formula, case, functional, remark, energy relative to AbA BccB stacking [meV per unit cell]
bilayer of GaSe-type Ga2SSe (S-Ga-Ga-Se from the bottom) on H-MoTe2 in AbA AbbA stacking, "registry given bottom first, anions in caps, strained to a shared lattice constant a", HSE06-D3(BJ) on r2SCAN+rVV10 geometries, "not checked against measurements; sensitive to the layer spacing, which this method didn't relax", 129.39